{"formula": "hafnon (HfO4Si)", "case": "vanadium-for-hafnium substitution, 25% V doping", "xc": "SOGGA", "remark": "doubtful", "computed widest gap near the Fermi level [eV]": 1.314, "experiment": "undoped HfO4Si (amorphous): band gap 6.0 eV"}